First-principles data

r²SCAN+rVV10 run on C16H24CoKO10 [R3, #146] finished: shear modulus = 3.6 GPa, Young's modulus = 9.8 GPa, Poisson ratio = 0.36, density = 1.52 g/cm³, hydrostatic bulk modulus = 11.5 GPa, universal anisotropy index = 1.3
r²SCAN+rVV10 run on Ni3IrTe8 [C2/m, #12] finished: shear modulus = 28.1 GPa, Young's modulus = 71.5 GPa, Poisson ratio = 0.27, density = 8.28 g/cm³, hydrostatic bulk modulus = 45.1 GPa, universal anisotropy index = 2.0
DFT-r2SCAN run on Ni6Ge2B [P-62m, #189] finished: shear modulus = 75.5 GPa, Young's modulus = 202 GPa, Poisson ratio = 0.34, density = 8.82 g/cm³, hydrostatic bulk modulus = 206 GPa, universal anisotropy index = 1.1
DFT-r2SCAN run on Ti2C [Pnma, #62] finished: shear modulus = 93.6 GPa, Young's modulus = 237 GPa, Poisson ratio = 0.26, density = 4.50 g/cm³, hydrostatic bulk modulus = 167 GPa, universal anisotropy index = 0.32
r²SCAN+U run on orthorhombic FeAlO3 finished: shear modulus = 91.1 GPa, Young's modulus = 237 GPa, Poisson ratio = 0.30, density = 4.39 g/cm³, hydrostatic bulk modulus = 200 GPa, universal anisotropy index = 0.09
DFT-r2SCAN run on TmMn2 [P6_3/mmc, #194] finished: shear modulus = 45.9 GPa, Young's modulus = 109 GPa, Poisson ratio = 0.19, density = 8.03 g/cm³, hydrostatic bulk modulus = 58.3 GPa, universal anisotropy index = 0.07
DFT-r2SCAN run on BiInO4 [P2/c, #13] finished: shear modulus = 59.2 GPa, Young's modulus = 156 GPa, Poisson ratio = 0.32, density = 8.22 g/cm³, hydrostatic bulk modulus = 145 GPa, universal anisotropy index = 0.50
DFT-r2SCAN run on CaCuSbSe3 [P2_1/m, #11] finished: shear modulus = 21.0 GPa, Young's modulus = 54.7 GPa, Poisson ratio = 0.30, density = 5.26 g/cm³, hydrostatic bulk modulus = 44.2 GPa, universal anisotropy index = 1.2
DFT-r2SCAN run on CaNiAs [I4_1md, #109] finished: shear modulus = 43.3 GPa, Young's modulus = 111 GPa, Poisson ratio = 0.29, density = 5.06 g/cm³, hydrostatic bulk modulus = 84.8 GPa, universal anisotropy index = 0.07
r²SCAN+rVV10 run on Ca2SnSe4 [Cmmm, #65] finished: shear modulus = 25.6 GPa, Young's modulus = 63.3 GPa, Poisson ratio = 0.23, density = 4.33 g/cm³, hydrostatic bulk modulus = 39.3 GPa, universal anisotropy index = 0.34
r²SCAN+rVV10 run on C20H17F5N2O2 [P1, #1] finished: shear modulus = 5.7 GPa, Young's modulus = 14.7 GPa, Poisson ratio = 0.28, density = 1.60 g/cm³, hydrostatic bulk modulus = 10.7 GPa, universal anisotropy index = 1.7
DFT-r2SCAN run on Y2HfRh3 [P-3m1] finished: shear modulus = 32.3 GPa, Young's modulus = 89.8 GPa, Poisson ratio = 0.39, density = 9.69 g/cm³, hydrostatic bulk modulus = 135 GPa, universal anisotropy index = 0.59
DFT-r2SCAN run on Sc4RuGa12 [Im-3m] finished: shear modulus = 41.1 GPa, Young's modulus = 108 GPa, Poisson ratio = 0.31, density = 6.45 g/cm³, hydrostatic bulk modulus = 96.8 GPa, universal anisotropy index = 0.17
DFT-r2SCAN run on Ca6YS8 [Fm-3m] finished: shear modulus = 27.9 GPa, Young's modulus = 71.1 GPa, Poisson ratio = 0.27, density = 2.65 g/cm³, hydrostatic bulk modulus = 52.4 GPa, universal anisotropy index = 0.66
DFT-r2SCAN run on Ti4V2Mo5 [P-1, #2] finished: shear modulus = 55.1 GPa, Young's modulus = 150 GPa, Poisson ratio = 0.36, density = 7.55 g/cm³, hydrostatic bulk modulus = 174 GPa, universal anisotropy index = 0.38
DFT-r2SCAN run on ZnHf3N2 [P6_3/mmc, #194] finished: shear modulus = 98.3 GPa, Young's modulus = 250 GPa, Poisson ratio = 0.27, density = 12.3 g/cm³, hydrostatic bulk modulus = 182 GPa, universal anisotropy index = 0.46
r²SCAN+U run on InCr(BO3)2 [R-3, #148] finished: shear modulus = 96.5 GPa, Young's modulus = 248 GPa, Poisson ratio = 0.29, density = 4.94 g/cm³, hydrostatic bulk modulus = 185 GPa, universal anisotropy index = 0.72
DFT-r2SCAN run on Li2MoO3(TeO3) [P21/c] finished: shear modulus = 31.4 GPa, Young's modulus = 79.0 GPa, Poisson ratio = 0.26, density = 4.53 g/cm³, hydrostatic bulk modulus = 53.2 GPa, universal anisotropy index = 0.69; vs experiment: density 4.548 g/cm³ (X-ray density, X-ray structure determination)
DFT-r2SCAN run on CaZn2Al3 [P6/mmm, #191] finished: shear modulus = 31.8 GPa, Young's modulus = 82.7 GPa, Poisson ratio = 0.30, density = 3.75 g/cm³, hydrostatic bulk modulus = 68.0 GPa, universal anisotropy index = 0.21
DFT-r2SCAN run on Ca2Au3Al [Cm, #8] finished: shear modulus = 21.3 GPa, Young's modulus = 58.2 GPa, Poisson ratio = 0.36, density = 8.82 g/cm³, hydrostatic bulk modulus = 69.2 GPa, universal anisotropy index = 0.66
DFT-r2SCAN run on Rb2Sn(IO3)6 [R-3, #148] finished: shear modulus = 21.6 GPa, Young's modulus = 51.2 GPa, Poisson ratio = 0.19, density = 5.02 g/cm³, hydrostatic bulk modulus = 27.0 GPa, universal anisotropy index = 0.27
DFT-r2SCAN run on NbCrFe [Imma, #74] finished: shear modulus = 79.4 GPa, Young's modulus = 209 GPa, Poisson ratio = 0.32, density = 8.12 g/cm³, hydrostatic bulk modulus = 189 GPa, universal anisotropy index = 0.10
r²SCAN+rVV10 run on Ca6Te5 [C2/m, #12] finished: shear modulus = 23.5 GPa, Young's modulus = 57.9 GPa, Poisson ratio = 0.23, density = 3.93 g/cm³, hydrostatic bulk modulus = 35.7 GPa, universal anisotropy index = 0.40
DFT-r2SCAN run on In15SnO24 [C2, #5] finished: shear modulus = 62.1 GPa, Young's modulus = 166 GPa, Poisson ratio = 0.33, density = 7.01 g/cm³, hydrostatic bulk modulus = 167 GPa, universal anisotropy index = 0.00
r²SCAN+rVV10 run on Cs3PtO2 [Pnnm] finished: shear modulus = 11.3 GPa, Young's modulus = 29.8 GPa, Poisson ratio = 0.31, density = 6.15 g/cm³, hydrostatic bulk modulus = 26.4 GPa, universal anisotropy index = 1.2
DFT-r2SCAN run on Sr3NiZn3 [C2/m, #12] finished: shear modulus = 12.1 GPa, Young's modulus = 32.1 GPa, Poisson ratio = 0.33, density = 4.59 g/cm³, hydrostatic bulk modulus = 29.7 GPa, universal anisotropy index = 0.77
r²SCAN+U run on BaYMn2O5 [P4/mmm, #123] finished: shear modulus = 75.2 GPa, Young's modulus = 191 GPa, Poisson ratio = 0.27, density = 5.88 g/cm³, hydrostatic bulk modulus = 129 GPa, universal anisotropy index = 0.72
DFT-r2SCAN run on Hf3Mn2Ga [P4/mmm, #123] finished: shear modulus = 73.6 GPa, Young's modulus = 190 GPa, Poisson ratio = 0.29, density = 12 g/cm³, hydrostatic bulk modulus = 151 GPa, universal anisotropy index = 0.08
DFT-r2SCAN run on YSc4Ru5 [P4/mmm, #123] finished: shear modulus = 53.9 GPa, Young's modulus = 144 GPa, Poisson ratio = 0.33, density = 7.60 g/cm³, hydrostatic bulk modulus = 144 GPa, universal anisotropy index = 0.58
DFT-r2SCAN run on Ag5OF5 [C2/m, #12] finished: shear modulus = 6.9 GPa, Young's modulus = 20.0 GPa, Poisson ratio = 0.45, density = 6.54 g/cm³, hydrostatic bulk modulus = 64.4 GPa, universal anisotropy index = 5.9
DFT-r2SCAN run on Na2In(CO3)(PO4) [P21/m] finished: shear modulus = 19.1 GPa, Young's modulus = 50.3 GPa, Poisson ratio = 0.32, density = 3.29 g/cm³, hydrostatic bulk modulus = 39.4 GPa, universal anisotropy index = 2.4
DFT-r2SCAN run on Sc2AlCrS6 [R3, #146] finished: shear modulus = 41.2 GPa, Young's modulus = 108 GPa, Poisson ratio = 0.31, density = 3.14 g/cm³, hydrostatic bulk modulus = 92.0 GPa, universal anisotropy index = 0.10